Simulation summary

Compound & Space group & System & Method & Remark & Result \\
\hline
indium gallium oxide (amorphous, 2 In per 1 Ga) & - & O atom (bonded to 2 In and 1 Ga; 3.16 Å from the defect) at an O vacancy with one H 4.4 Å away (charge +1; as H on metal; the missing O was bonded to 1 In and 2 Ga; the metals nearest to the vacant site are Ga at 2.1 Å, Ga at 2.5 Å, In at 2.7 Å, In at 3.1 Å and Ga at 3.2 Å) & HSE06 on r2SCAN geometries & such values missed their lab check; a learned potential made the glass & ¹⁷O C_Q 5.07 MHz \\
InGaZnO$_{4}$ & P2/m & Li–N defect pair (Li$_\text{Zn}$–N$_\text{O}$), with its cations ordered, on the O site with 2 Ga + 2 Zn neighbours at a mean 2.03 Å, net spin 2 μB at charge +2 and 1 μB at charge +1, in a metastable form at charge +1 & HSE06 & one charge is never the lowest (negative U) & (2+/1+) double donor level above the valence band 1.15 eV; (2+/1+) double donor level below the conduction band 1.87 eV \\
ZnTe (F-43m) at 6.25% Sb occupancy of the Te site (1.1×10²¹ Sb atoms per cm³) & - & periodic array of neutral dopants, at the undoped r2SCAN+rVV10 lattice, no spin-orbit coupling & LAK on r2SCAN geometries & not checked against measurements & hole–dopant scattering potential (rms matrix element × cell volume) for states 0.73 Å⁻¹ apart and 0.23 eV from the band edge 160 eV Å³ \\
alpha-Al2O3 & R-3c & Mn on Al's site, charge +1, spin 3/2, about C3 symmetry, nucleus: Al with 6 O at 1.84 to 2.02 Å, 3.57 Å from the atom with the most spin, mean of 3 alike & PBEsol on HSE06 geometries & - & e²qQ/h of ²⁷Al 3.00 MHz; Voronoi spin population of the atom 0.003 electrons \\
dissociation of adsorbed Ni(cyclo[CCHCHCHCH])(NO) into Ni(NO)* and cyclo[CCHCHCHCH]* on Ni(111) & - & - & harmonic transition-state theory on rev-vdW-DF2 & this method missed its lab check on barriers; a ligand is bound by another atom than usual; an adsorbate's ring lies on the surface, and has nearly left its metal; close to its periodic image, so may depend on the cell's size & log10 of the forward rate constant in s⁻¹ at 200 °C -0.2; log10 of the forward rate constant in s⁻¹ at 300 °C 2.1; log10 of the forward rate constant in s⁻¹ at 400 °C 3.7 \\
bare molybdenum (110) substrate & - & band of the bend of CH bonded to two C and Co (the 5th highest in wavenumber of 6 such; 2 modes per cell) at the reacting site after the step CoCp(CO)2 → Co(C5H5)(CO)* + CO*, 1.1 nm² cell & PBEsol & such values missed their lab check in r2SCAN+rVV10; the product may have lower forms & mean harmonic wavenumber weighted by IR intensity 882 cm-1 \\
pristine (-111) facet of m-HfO$_{2}$ & - & Si atom (bonded to 4 F, and to O of the surface) of intact adsorbed SiF4, coverage 0.76 per nm² & HSE06 ΔSCF on r2SCAN+rVV10 geometries & its lab check passed, but had no case like this; at best metastable, as a reacted form is lower & Si 2p3/2 binding energy (referenced to the vacuum level of the adsorbate-free surface, calibrated to one measured line) 109.00 eV \\
intermediate in the aqueous oxidation of the Si-H bond of SiH3-H by ClO⁻ & - & 3 further explicit waters, etchant at 1 mol/L, multistep oxidation; at this point: adduct & B3LYP-D4/C-PCM & - & silicon–hydrogen separation along the bond to the leaving group 1.494 angstrom; new Si–O bond length 2.091 angstrom; angle between the newly formed bond and the leaving-group bond 77 degrees \\
amorphous phase of In-Ga-Zn-O with 3:1:2 cation stoichiometry & - & Ga atom (bonded to 4 O; 2.72 Å from the defect) at interstitial H (charge -1; as H on metal; nearest metals In at 1.8 Å, Zn at 2.0 Å, Ga at 2.7 Å, In at 2.8 Å and Zn at 2.9 Å) & r2SCAN & not checked against measurements; a learned potential made the glass; usually not the lowest form at this charge; includes a lasting rearrangement of the glass; without the cell's charged background, about 0.2 eV higher per unit of positive charge; with the core hole its sign may differ & initial-state ΔBE(Ga 1s) vs. the Ga mean in the defect-free film -0.18 eV; initial-state chemical shift of the Ga 1s XPS binding energy from the same atom's defect-free value -0.07 eV \\
h-BN & P63/mmc & C on N's site next to interstitial H, at the measured lattice, charge -1, spin 1/2, about C3v symmetry, nucleus: B with 3 N at 1.48 Å and 1 H at 1.55 Å, 1.55 Å from the atom with the most spin & r2SCAN on HSE06 geometries & this charge is never the stable one & C$_{Q}$(¹¹B) 1.32 MHz; Voronoi spin population of the atom 0.188 electrons \\
hydroxylated wurtzite ZnO(10-10) (OH_t 3.0 nm⁻², OH_br 3.0 nm⁻², H$_{2}$O 3.0 nm⁻²) & - & C atom (in C2H6Al; bonded to 3 H and Al; one of 2 alike) of the adsorbed product of the step O-H* + AlMe3 → O-AlMe2* + CH4, coverage 0.75 per nm² & r2SCAN+rVV10 & the product may have lower forms & shortest C-H bond distance 1.09 angstrom; maximum C–H bond length 1.10 angstrom; bond length d(C-Al) 1.96 angstrom; z coordinate relative to the highest non-hydrogen atom of the slab without adsorbate 2.0 angstrom \\
Br-terminated Si(100)-(2×1) (one Br per dimer atom) & - & C atom (in CH3; bonded to 3 H, and to Si of the surface) of reacted AlMe2Cl (split into CH3AlBrCl (with Br from the slab, with no bond to the surface) and CH3 (on Si)), coverage 0.85 per nm² & PBEsol ΔSCF on r2SCAN+rVV10 geometries & not checked against measurements; other products may be lower & C 1s BE shift from the vapor-phase Me2AlCl value for C with bonds to 3 H and Al -1.39 eV \\
vitreous MgSiO$_{3}$ & - & one triplet O2 molecule, at one cell's bottleneck, in a ring of 2 Mg, 4 Si and 6 O atoms, centred 2 Å from the nearest atom of the undisturbed glass, closest contact O to O 2.31 Å & transition-state theory on r2SCAN+rVV10 & not checked against measurements; a learned potential made the glass; bonds of the glass change; the search can miss sites where the gas takes an electron or reacts; a lower path may be missing; uncertain by an order of magnitude or more; a real film may be far more permeable & cell-specific log10 permeability (mol/(m s Pa), dilute gas, T = 25 °C) -56.3; cell-specific log10 permeability (mol/(m s Pa), dilute gas, T = 200 °C) -41.3; cell-specific log10 permeability (mol/(m s Pa), dilute gas, T = 400 °C) -33.7; cell-specific log10 permeability (mol/(m s Pa), dilute gas, T = 900 °C) -25.8 \\
a shorted capacitor of wurtzite Al0.67Sc0.33N (0001) on W(110) and under Al(111) & - & 8 cation planes thick, ordered alloy with zigzag chains of the rarer cation, bcc W and fcc Al strained to fit the film, abrupt single-domain model, at the top electrode & LDA on r2SCAN+rVV10 geometries & the same calculation in r2SCAN+rVV10 missed its lab check; an electrode reconstructed; includes any change in the interface's bonding & ΔΦ$_{B}$ for electrons (P away from electrode − P toward electrode) -0.07 eV \\
amorphous phase of In-Ga-Zn-O with 3:1:1 cation stoichiometry & - & In atom (bonded to 5 O; to 6 O without the defect; 2.51 Å from the defect) at an O vacancy with one H 3.4 Å away (charge -1; as H on metal; the missing O was bonded to 2 In, 1 Ga and 1 Zn; the metals nearest to the vacant site are In at 1.9 Å, In at 1.9 Å, In at 2.5 Å, Zn at 2.5 Å and Ga at 3.3 Å) & LAK on r2SCAN geometries & such values missed their lab check, which had only other elements; a learned potential made the glass; metals trap two of the electrons, and in HSE06 such forms are almost never as stable as charge +1 & C_Q(¹¹⁵In) -232 MHz \\
wurtzite GaN & P6$_{3}$mc & Ca–S defect pair (Ca$_\text{Ga}$–S$_\text{N}$), charge +1, spin 1/2, about Cs symmetry & HSE06 & - & net spin magnetization summed over all Ca sites 0.04 electrons; net spin magnetization summed over all Ga sites -0.02 electrons; net spin magnetization summed over all N sites 0.98 electrons; net spin magnetization summed over all S sites 0.00 electrons \\
fluorinated anatase TiO2(101), with 5.2 terminal F and 5.2 bridging F per nm², after adsorbing 1.7 HF per nm² & - & removal of one surface atom as TiF4(g), 1.16 nm² cell & r2SCAN+rVV10 & not checked against measurements; a rebuilt layer, which a real surface needn't reach; an upper bound & lowest-energy removal cost among the sites examined, any ligands taken off the surface 1.66 eV \\
N$_{2}$H$_{4}$* on Ir(111) at an EtCp precoverage of 1.9 nm⁻² & - & 1.61 nm² cell & optB88-vdW//rev-vdW-DF2 & the same calculation in rev-vdW-DF2 missed its lab check on clean surfaces; the clean surface's cell may differ in width & change in adsorption energy relative to the clean surface (positive = weaker binding) 0.31 eV \\
gas-phase oxidative addition of CH$_{3}$CH$_{2}$I to MoBr$_{4}$ to form Mo(C$_{2}$H$_{5}$)Br$_{4}$I & - & - & PBE0-D3(BJ)//ωB97X-D3(BJ) & the same calculation in ωB97M-V missed its lab check on transition metals' reaction enthalpies & Δ$_{r}$H(298 K) 114.3 kJ mol⁻¹ \\
gallium zinc oxide (amorphous, 5 Ga per 1 Zn) & - & O atom (bonded to 3 Ga at 1.85 to 1.89 Å) (the 2nd highest in coupling of 3 such), defect-free, quenched sample 6 & r2SCAN & such values missed their lab check; a learned potential made the glass & ¹⁷O C_Q 5.34 MHz; quadrupolar asymmetry 0.36 \\
amorphous In-Ga-Zn oxide (In:Ga:Zn = 1:4:1) & - & O atom (neighbours Ga at 1.86 Å (which has 4 O), Ga at 1.94 Å (4 O), Zn at 2.07 Å (5 O), In at 2.35 Å (6 O); 3.4 Å from the defect) at an O vacancy holding one H (charge -1; as H on metal; the missing O was bonded to 1 In and 2 Ga; nearest metals In at 1.8 Å, Ga at 1.8 Å, Ga at 2.4 Å, Ga at 3.2 Å and Ga at 3.3 Å) & r2SCAN ΔSCF & not checked against measurements; a learned potential made the glass; metals trap two of the electrons, and in HSE06 such forms are almost never as stable as charge +1; without the cell's charged background, about 0.2 eV higher per unit of positive charge & ΔBE(O 1s) relative to the O mean in the defect-free film -0.04 eV \\
the reaction CO* → C* + O* on Si-terminated NbSi2(10-12) precovered with 11.7 O per nm² & - & 1.53 nm² cell & r2SCAN+rVV10//rev-vdW-DF2 & the same calculation in rev-vdW-DF2 missed its lab check on clean surfaces' barriers; the surface itself rearranges; the layer rearranges into a higher form than its reference, and a lower one may exist; the layer has a lower arrangement that the search missed; may include a further rebuilding of the surface & E$_{TS}$ − E$_{IS}$, with the adsorbed reactant as initial state 0.16 eV \\
polar o-phase (Pca21) ZrO$_{2}$ (111) film with 6 layers of metal ions and vacuum on both sides & - & polar axis c, 1×2 cell, with 2 × (OH⁻ added on the positive face and H⁺ added on the negative face), doped with 2 Y for Zr and 1 O vacancy per 92 Å² cell, dopants in the outermost cation layer at the polarization's positive face & r2SCAN on r2SCAN+rVV10 geometries & the same calculation in r2SCAN+rVV10 missed its lab check & segregation energy relative to the middle of the film (negative = favorable) -1.453 eV per Y \\
beta-Ga$_{2}$O$_{3}$ & C2/m & Li–S defect pair (Li$_\text{Ga}$–S$_\text{O}$), charge +1, spin 1/2, on the Ga site with 4 O at a mean 1.84 Å and the O site with 3 Ga at a mean 1.91 Å, about C1 symmetry, nucleus: O with 3 Ga at 1.84 to 1.97 Å, 2.78 Å from the atom with the most spin & DD-PBE0 on HSE06 geometries & this charge is never the stable one & isotropic ¹⁷O hyperfine constant A$_{iso}$ -34.3 MHz; ¹⁷O dipolar hyperfine coupling T (A∥ = a$_{iso}$ + 2T) -12.3 MHz; quadrupolar coupling constant χ of oxygen-17 4.23 MHz; Voronoi spin population of the atom 0.076 electrons \\
Si dangling bond (backed by three O) with added Cl near the interface of SiO2 on Si0.75Ge0.25(001) strained to Si & - & 3.6 Å into the amorphous SiO2 from interface 2 & HSE06 & one site in one model; shallow levels aren't counted; a lower structure may be missing & sole stable charge state within the Si$_{0.75}$Ge$_{0.25}$ band gap 0.00 e \\
hydroxylated bixbyite Y2O3(111), with 3.1 bridging OH per nm², after adsorbing 2.1 HCl per nm² & - & 1.94 nm² cell & HSE06//r2SCAN+rVV10 & a rebuilt layer, which a real surface needn't reach & highest occupied energy level in the top half of the slab with respect to vacuum -6.12 eV; conduction band edge of the slab's upper half on the absolute (vacuum) scale -1.21 eV \\
adsorbed SiH$_{3}$Cl → adsorbed SiH$_{3}$ + adsorbed Cl on Co/Si-terminated CoSi(100) bearing 1.3 iPr-amd ligands per nm² & - & 1.56 nm² cell, iPr-amd: N,N'-diisopropylacetamidinate & harmonic transition-state theory on rev-vdW-DF2 & this method missed its lab check on clean surfaces' barriers; the barrier may be too high, as the path starts above the reactants' lowest state & log10(k$_{rev}$/s⁻¹) at 300 °C, per site at unit coverages 5.3; log10 of the reactive uptake coefficient at 300 °C, excluding site blocking by the layer 0.0 \\
Ni$_{3}$Si & Pm-3m & vacancies created by randomly removing Si atoms, 5.8 per 100 lattice sites, or 23% of the Si sites, begun with parallel moments & PBEsol & - & density of states at the Fermi level 0.97 states/(eV atom) \\
alpha-cristobalite SiO$_{2}$ (101) surface carrying 4.9 × 10¹⁴ single silanols/cm² & - & band of the wag of CH2 bonded to two C (mixed with the C-C stretch of CH2 bonded to two C; C-C stretch of CH bonded to two C and Ir; the lower in wavenumber of 2 such; one mode per cell) at the reacting site after the step O-H* + Ir(MeCp)(chd) → O-Ir(chd)* + MeCpH (chd = 1,3-cyclohexadiene), 1.6 nm² cell & rev-vdW-DF2 & not checked against measurements; the product may have lower forms & infrared intensity per cell for polarization perpendicular to the surface 0.6 km/mol \\
bare Ru(0001) slab & - & N atom (bonded to 2 H and C, and to Ru of the surface) of intact adsorbed (3-aminopropyl)triethoxysilane, coverage 0.63 per nm² & PBEsol ΔSCF on r2SCAN+rVV10 geometries & not checked against measurements & core-level N 1s binding-energy shift (relative to N bonded to 2 H and C in gaseous APTES, after adding the adsorbate-free surface's work function) 0.31 eV \\
reaction Hf(NH2)(Cp)* + H* → Hf(NH2)* + CpH* on Hf/N-terminated HfN(100) & - & - & harmonic transition-state theory on RPBE//rev-vdW-DF2 & close to its periodic image, so may depend on the cell's size; only an estimate, as no saddle converged & log10(k$_{rev}$/s⁻¹) at 300 °C, per site at unit coverages 13.1 \\
a free-standing (101) film of 8 cation layers cut from polar orthorhombic (Pca21) ZrO2 & - & polar axis c, with 3 H2O taken up on each face per 37 Å² cell & r2SCAN+rVV10 & not checked against measurements; includes the effect of the field from its faces' net charge; it may have no barrier to the lower form; only metastable & surface excess energy per unit area relative to the parent crystal and gaseous H$_{2}$O at 0 K, averaged over both sides 0.056 J m-2; excess energy over the bulk monoclinic (P21/c) polymorph and free H$_{2}$O molecules at 0 K 51.0 meV per cation; E$_{rel}$ with respect to the lowest minimum located for this film 88 meV per cation \\